Calculations on Fe₂MgSr (I4/mmm) with r2SCAN yield a total magnetic moment per atom of 1.4 Bohr magnetons per atom.
Calculations on TiYGe (Pnma) with PBEsol yield a total magnetic moment per atom of 0.4 Bohr magnetons per atom.
With r2SCAN+rVV10, we obtain for La₃As₄ (Fdd2) a total magnetic moment per atom of 0.0 Bohr magnetons per atom.
Calculations on tricalcium diborate (Ca₃(BO₃)₂) (R-3c) with r2SCAN yield a total magnetic moment per atom of 0.0 Bohr magnetons per atom.